First-principles data

When CH3N(CH2)CHCHN(CH2)CH2 adsorbed on Ni-terminated δ-Ni2Si(100) (axes b < a < c) is calculated with rev-vdW-DF2, the shortest bond from adsorbate C to surface Ni is 2.00 Å, the longest C-N bond length within the adsorbate is 1.45 Å and the C-C bond length within the adsorbate is 1.42 Å.

When CCHCHCHC adsorbed on the Ni(111) surface is calculated with rev-vdW-DF2, the shortest bond from adsorbate C to surface Ni is 1.86 Å, the C-C bond length within the adsorbate is 1.40 Å and the C-H bond length within the adsorbate is 1.09 Å.

We ran RPBE on clean NiAl(110) with adsorbed C2H4 (molecular adsorbate, areal density 1.08 nm⁻²) and found that its shortest bond from adsorbate C to surface Ni is 2.14 Å.

When the CO/NiSi(010) adsorption system, bare substrate, Pnma axes with b < a and b < c (molecular adsorbate, areal density 0.89 nm⁻²) is calculated with vdW-DF2 (remark: the thin slab distorts; the surface is metastable, as it has a lower form), the shortest bond from adsorbate C to surface Ni is 1.85 Å.